CaYIr4 [F-43m, cubic]; linear response in LDA; largest Stoner factor 0.57
Zr2Co [I4/mcm]; linear response in LDA; largest Stoner factor 0.69
ScTiNi2 [P4/mmm]; linear response in LDA; largest Stoner factor 0.56
HfRuP [P-62m]; linear response in LDA; largest Stoner factor 0.41